DFT results

Formula, Case, Theory, Remark, Total energy referenced to the bulk rutile structure (space group P42/mnm) [meV per cation], "E_bulk(parent crystal) − E_bulk(rutile, P42/mnm) [meV per cation]"
a free-standing (101) film of 3 cation layers cut from anatase (I41/amd) TiO2, bare, one-shot HSE06 on r2SCAN+rVV10 orbitals and geometries, not checked against measurements; these methods wrongly put other TiO2 phases below rutile, 132.7, -90.5